formula & case & theory & remark & result \\
\hline
slab model of the orthorhombic Pca21 Hf0.5Zr0.5O2 (111) surface (free-standing, 5 cation layers) & c as the polar axis, Hf layers alternating with Zr layers, each surface carrying 3 adsorbed H2O per 45 Å² & r2SCAN+rVV10 & not checked against measurements & avg. O bond length (O CN = 3, negative polar face) 2.12 Å; avg. O Bader charge (bound to 3 cations, negative polar face) -1.32 e; avg. O bond length (O CN = 4, negative polar face) 2.18 Å; avg. O Bader charge (bound to 4 cations, negative polar face) -1.35 e; average cation–OH bond length for 1-fold coordinated OH on the negative polar surface 2.09 Å; mean atoms-in-molecules (AIM) charge of OH linked to 1 cation on the negatively poled face -0.68 e \\
amorphous In-Zn-O (In:Zn = 1:2) containing one interstitial N2 molecule & at a site beside a void where it rests at charge 0 as an N2 molecule, with N bonded to In at 2.40 Å, and N bonded to Zn at 2.35 Å, Fermi level at the conduction band minimum, against N2 gas & DD-PBE0 & a learned potential made the glass; not checked against measurements; without dispersion; one site in one model & formation energy at charge 0 1.62 eV \\
added La atom in a-Si3N4 & q = +3, EF = Eg/2 above the VBM, average of the lowest-energy sites of all cells & DD-PBE0 on r2SCAN geometries & not checked against measurements; a learned potential made the glass; the guest binds to a flaw of the glass in some cells & solution energy relative to an isolated La atom -4.94 eV \\
single gas-phase pair of neutral Kr and Bi atoms & lowest-energy state found, separate α and β spatial orbitals & scalar-relativistic r2SCAN & - & net number of unpaired electrons at 0.35 Å 3; net number of unpaired electrons at 0.4 Å 1; net number of unpaired electrons at 0.45 Å 5; net number of unpaired electrons at 0.5 Å 5; net number of unpaired electrons at 0.6 Å 5; net number of unpaired electrons at 0.7 Å 1 \\
amorphous 2:2:1 indium-gallium-zinc oxide & Ga atom (bonded to 4 O; 3.51 Å from the defect) at interstitial H (charge -1; as H on metal; nearest metals In at 1.7 Å, In at 3.1 Å, In at 3.2 Å, Ga at 3.4 Å and Ga at 3.5 Å) & r2SCAN meta-GGA & such values missed their lab check; a learned potential made the glass; usually not the lowest form at this charge; includes a lasting rearrangement of the glass & nuclear quadrupole coupling constant C_Q of ⁷¹Ga -12.6 MHz; electric field gradient asymmetry parameter 0.65 \\
amorphous 1:3:2 indium-gallium-zinc oxide & O atom (of a hydroxyl; neighbours Zn at 1.98 Å (which has 4 O), Ga at 2.08 Å (5 O), In at 2.21 Å (5 O); H at 1.016 Å; 1.02 Å from the defect) at interstitial H (charge -1; as a hydroxyl; nearest metals Zn at 2.2 Å, Ga at 2.5 Å, Ga at 2.7 Å, In at 2.8 Å and Ga at 3.0 Å) & HSE06 ΔSCF on r2SCAN geometries & a learned potential made the glass; it may ionize in a larger cell; metals trap two of the electrons, and in HSE06 such forms are almost never as stable as charge +1; includes a lasting rearrangement of the glass; without the cell's charged background, about 0.2 eV higher per unit of positive charge & O 1s BE shift vs. mean O BE of the defect-free film 0.40 eV \\
H-covered 4H-SiC(0001) & reaction Al(CH3)3(g) + H* → Al(CH3)2* + CH4(g) (exchange with a surface group; the two bonds swap partners) at a surface Si atom, surface supercell of 0.98 nm² & ωB97M-V//r2SCAN+rVV10 with a CCSD(T) cluster correction & not checked against measurements & activation energy with respect to the adsorbed reactant 1.83 eV; apparent barrier referenced to separated reactants 1.40 eV; reverse activation energy from the adsorbed products 1.95 eV; energetic span of the reaction path, desorption included (largest rise from any state to a later one) 1.83 eV \\
MoCl2⁻ + CO dissociation channel of gas-phase MoCl2(CO)⁻ & - & ωB97M-V//ωB97X-D3(BJ) & not checked against measurements & E_diss at 0 K 1.02 eV \\
pristine Mo(110) & reaction [C6H5N]H* + ZnEt2 → [C6H5N]ZnEt* + C2H6 (ZnEt2 = diethylzinc) at a full inhibitor layer of aniline (bound by aniline → C6H6N* + ½ H2; 2.6 per nm²), supercell area of 1.54 nm² & rev-vdW-DF2//r2SCAN+rVV10 & not checked against measurements & transition-state energy referenced to the reactants at infinite separation 1.01 eV \\
the gas-phase dissociative electron attachment e⁻ + CH2=CHCN → CH2CCN⁻ + H & parent molecule: acrylonitrile & PBE0-D3(BJ)//ωB97X-D3(BJ) & not checked against measurements & thermodynamic threshold energy at 0 K 2.46 eV \\
cleavage of the Zn–O bond in the Zn(OH)(H2O)2–OIn(OH)2(H2O) cluster (a model of In, Ga, Zn or Sn oxide, e.g. IGZO or ITO) by aqueous HF2⁻ & with 3 extra explicit water molecules and 1 M etchant, route where the new group first attaches to the metal & PBE0-D3(BJ)/SMD//B3LYP-D4 & this method missed its lab check; includes the metal's uptake of water; the metal may hold too few waters; forms with a further bridge, which can be much lower, were left out & free energy of the product complex with respect to the isolated reactants at 25 °C -5.8 kJ mol⁻¹ \\
the gas-phase dissociative electron attachment e⁻ + GeF2(OH) → GeF2⁻ + OH & - & r2SCAN-D4//ωB97X-D3(BJ) & not checked against measurements & thermodynamic threshold energy at 0 K 1.19 eV \\
hexagonal wurtzite ZnO(0001) slab between the Ta-terminated (111) surfaces of two TaN electrodes shorted together & 8 cation planes thick, rock-salt TaN strained to fit the film, single domain, planes counted from the interface that the polarization points away from & r2SCAN+rVV10 & not checked against measurements; an interface reacted & mean net Bader charge on the cations of cation layer 1 0.44 e; mean net Bader charge on the cations of cation layer 2 1.26 e; mean net Bader charge on the cations of cation layer 3 1.27 e; mean net Bader charge on the cations of cation layer 4 1.27 e; mean net Bader charge on the cations of cation layer 5 1.27 e; mean net Bader charge on the cations of cation layer 6 1.27 e \\
the reaction AlHBr* → AlBr* + H* on W(110) & - & harmonic transition-state theory on rev-vdW-DF2 & this method missed its lab check on barriers & log10 of the forward rate constant in s⁻¹ at 200 °C 10.8; log10 of the forward rate constant in s⁻¹ at 300 °C 11.2; log10 of the forward rate constant in s⁻¹ at 400 °C 11.5; log₁₀(k_−1/s⁻¹), reverse step, per site with θ = 1 for each reacting adsorbate, T = 300 °C 9.8 \\
surface step HCO(ads) → CH(ads) + O(ads) on CsCl-structured RuSi(110) with mixed Ru/Si termination & - & harmonic transition-state theory on r2SCAN+rVV10//rev-vdW-DF2 & the same calculation in rev-vdW-DF2 missed its lab check on barriers & log10 of the forward rate constant in s⁻¹ at 200 °C 2.6; log10 of the forward rate constant in s⁻¹ at 300 °C 4.3; log10 of the forward rate constant in s⁻¹ at 400 °C 5.5; log₁₀(k_−1/s⁻¹), reverse step, per site with θ = 1 for each reacting adsorbate, T = 300 °C -0.3 \\
amorphous 1:4:1 indium-gallium-zinc oxide & Ga atom (neighbours O at 1.85, 1.85 and 1.89 Å; nearest metal Ga at 2.96 Å; 1.71 Å from the defect) with the most spin in its sphere at an O vacancy (charge +1; the missing O was bonded to 1 In and 2 Ga; nearest metals Ga at 1.7 Å, Ga at 2.2 Å, In at 2.5 Å, Ga at 3.1 Å and Ga at 3.4 Å) & HSE06 on r2SCAN geometries & not checked against measurements; a learned potential made the glass; this method's Ga and In couplings were 30 to 70% too small in two measured radicals; the isotropic part lacks core polarization; this form is never the stable one in HSE06 & ⁶⁹Ga isotropic HFC constant 2588 MHz; ⁶⁹Ga principal HFCC (smallest in magnitude) 2511 MHz; gallium-69 principal hyperfine parameter A of intermediate magnitude 2515 MHz; gallium-69 principal hyperfine parameter A of largest magnitude 2739 MHz \\
an O vacancy with 2 N in place of 2 O beside it near the interface of amorphous Al2O3 on amorphous InGaZnO4 & 0.6 Å into the amorphous Al2O3 from interface 1 & TASK & one site in one model; a metastable level in HSE06; includes a wider rearrangement of the stack; the same calculation in HSE06 missed its lab check & (+2/+1) charge transition level above the VBM of amorphous InGaZnO4 0.74 eV; (+1/0) charge transition level above the VBM of amorphous InGaZnO4 0.63 eV \\
monoclinic hafnium(IV) oxide & substitutional Au on the Hf site, spin-polarized, total moment 1 μB at charge state -4 and 0 μB at charge state -5 & r2SCAN meta-GGA & it has rearranged away from the named sites; one charge is never the lowest (negative U); an unsure charge correction & mass-weighted structural difference ΔQ = (Σ mi ΔR_i²)^½ between charge states -4 and -5 4.73 amu^½ Å; peak atomic displacement for the -4/-5 charge-state pair 0.33 Å \\
gas-phase reaction GaMe2F → GaMeF + Me & - & a collision-limit estimate on CCSD(T)//PBE0-D3(BJ) & not checked against measurements & log10 of an upper bound on the high-pressure rate constant in s⁻¹ at 200 °C -17.0; log10 of an upper bound on the high-pressure rate constant in s⁻¹ at 300 °C -10.8; log10 of an upper bound on the high-pressure rate constant in s⁻¹ at 400 °C -6.5 \\
reaction MoHCp2* → MoH(Cp)* + (Cp)* on Si-terminated hexagonal MoSi2(10-11) & - & harmonic transition-state theory on r2SCAN+rVV10//rev-vdW-DF2 & the same calculation in rev-vdW-DF2 missed its lab check on barriers; a stray imaginary mode, so a lower structure may lie near; the surface itself rearranges; no saddle was found on the path & log₁₀(k_−1/s⁻¹), reverse step, per site with θ = 1 for each reacting adsorbate, T = 300 °C 5.2 \\
Cl on O's site in amorphous InGaZnO4 of low density (4.75 g/cm³) & at an O site originally bonded to Ga at 1.82 Å, In at 2.06 Å, In at 2.11 Å & HSE06 hybrid DFT & a learned potential made the glass; not checked against measurements; one site in one model; the ion has left its site, so it's more like an interstitial near a neutral vacancy; a lower form of another sort isn't counted & (+1/-1) level's depth below the conduction band minimum 0.07 eV \\
hydroxylated (101) face of α-cristobalite SiO2 with 4.9 OH nm⁻² present as single silanols & band of the umbrella of CH3 bonded to In (2 modes per cell) at the reacting site after the step O-H* + InMe3 → O-InMe2* + CH4, simulation cell of 1.6 nm² & r2SCAN+rVV10 & not checked against measurements; the product may have lower forms & out-of-plane IR intensity per cell 1.5 km/mol \\
amorphous Si3N4 with areal densities of 4.3 × 10¹⁴ NH2/cm² and 4.3 × 10¹⁴ NH/cm² & surface N atom (bonded to 2 Si, and to C of the adsorbate; 2.5 Å below the adsorbate-free surface's top heavy atom) beside reacted C2H4 (inserted into a surface Si-N bond), surface coverage 0.86 nm⁻² & r2SCAN ΔSCF on r2SCAN+rVV10 geometries & its lab check passed, but had no case like this; one small patch, and a learned potential made the glass; the surface is metastable, as it has a lower form; other products may be lower & N 1s core-level binding energy (CLBE, from the surface's pre-adsorption vacuum level, aligned to one measured peak) 401.30 eV; EB(N 1s) − EB(substrate N 1s) 0.28 eV; N 1s BE shift from the substrate line (initial-state part only) 0.25 eV; final-state (screening) contribution to the N 1s binding energy shift from the substrate line 0.03 eV \\
wurtzite Al0.67Sc0.33N with Mg on 8.33% of the cation sites and O on 8.33% of the anion sites & stress-free, one quasi-random Al28Sc16Mg4N44O4 cell & HSE06 hybrid DFT & not checked against measurements & unit-cell parameter a 3.293 Å; lattice constant c 4.946 Å \\